Formula; Symmetry; Method; net spin moment [Bohr magnetons per atom]
NaAgCuAuS2; P21/c; r2SCAN; 0.00